Simulation summary

A Ga atom (with a share of the trapped electrons; neighbours O at 1.88, 1.90, 1.98 and 2.01 Å; nearest metal In at 2.62 Å; 4.37 Å from the defect) at interstitial H (charge -1; as a hydroxyl; nearest metals Ga at 2.2 Å, In at 2.5 Å, Zn at 2.6 Å, Ga at 2.7 Å and Ga at 2.8 Å) in a-InGaZnO₄ obtained at a quenching rate of 3 K ps⁻¹ was studied in HSE06 ΔSCF on r²SCAN geometries (remark: not checked against measurements; a learned potential made the glass; it may ionize in a larger cell; metals trap two of the electrons, and in HSE06 such forms are almost never as stable as charge +1; includes a lasting rearrangement of the glass; without the cell's charged background, about 0.2 eV higher per unit of positive charge), where its Ga 2p chemical shift in binding energy, referenced to the average of all Ga sites in the defect-free film equals -0.23 eV.